Calculated properties

Calculations on MgTi2B6 in No. 191 with DFT-LDA yield a formation enthalpy of -0.8 eV/atom. With HSE06 hybrid DFT, we obtain for InPb in No. 123 (in the InSn lattice) a theoretical energy gap of 0.0 eV. Experimentally, unstrained InPb (phase not stated) has a band gap of 0 eV (a metal, no gap). With PBEsol+U, we obtain for GdSc4 in No. 139 (remark: not the ground state) a magnetic moment per atom of 1.5 μB per atom. With r2SCAN meta-GGA, we obtain for CaF2 in Fm-3m (+2% biaxial strain in the (110) plane) a strain-induced change in total energy of 4.930 meV atom⁻¹ and an average of the two in-plane principal stresses (tension taken as positive) of 2.866 GPa. With DFT (PBEsol), we obtain for niobium gallium carbide MAX phase in No. 194 a room-temperature resistivity of 21 uOhm cm. With BEEF-vdW, we obtain for Sb3Se2 in No. 166 a formation enthalpy of -0.1 eV/atom. Calculations on SnPb3Se2Te2 in No. 42 with DFT (PBEsol) (remark: without LO-TO splitting) yield a highest optical phonon frequency at Γ of 114 cm⁻¹. With r2SCAN meta-GGA, we obtain for MgAg3 in No. 194 (in the PdAg3 lattice) a ρ_ph(300 K) in the ab plane of 3.280 uOhm cm, a c-axis ρ_e-ph at room temperature of 2.484 uOhm cm, an electron-phonon coupling parameter of 0.169 and a 300 K electron mean free path of 35.31 nm. Calculations on CuNCO in Cmcm with RPA@r2SCAN yield a formation enthalpy of 0.4 eV/atom. With HSE06 hybrid DFT, we obtain for MoVTe4 in No. 187 a highest spin magnetic moment among all atomic sites of 1.480 μB. With GFN1-xTB (tight binding), we obtain for aluminum arsenide (+2% (111) biaxial strain) a strain-induced change in total energy of 6.612 meV atom⁻¹ and an average of the two in-plane principal stresses (tension taken as positive) of 2.375 GPa. Calculations on HfVSe2Te2 in No. 10 (in the HfZrSe2Te2 lattice) with r2SCAN+D3(BJ) (remark: without LO-TO splitting) yield a highest optical phonon frequency at Γ of 211 cm⁻¹.